{"formula": "Sc₄RhNi₂Zn", "sg": "R-3m", "xc": "HSE06", "ΔHf [eV per atom]": -0.65}
{"formula": "CoPd4Sn5", "sg": "P4/mmm", "xc": "r²SCAN", "average DOS within approximately ±0.2 eV of the Fermi level [states/eV per atom]": 0.519}
{"formula": "La3Fe2Sn7", "sg": "Cmmm", "xc": "PBEsol", "average DOS within approximately ±0.4 eV of the Fermi level [states/eV per atom]": 0.742, "spin polarization around the Fermi energy [%]": -19.42, "largest on-site spin moment [μB]": 1.107}
{"formula": "C10Br8N2", "sg": "P21/c", "case": "at 3 GPa", "xc": "MACE-MPA-0+D3(BJ) (machine-learned potential)", "mean atomic volume [Å³ per atom]": 18.7}